| formula | symmetry | system | theory | strain energy [meV/atom] | avg. in-plane stress (+ = tension) [GPa] |
|---|---|---|---|---|---|
| InGa6P7 | R3m | -1% biaxial strain in the (0001) plane | r²SCAN+rVV10 | 2.591 | -2.027 |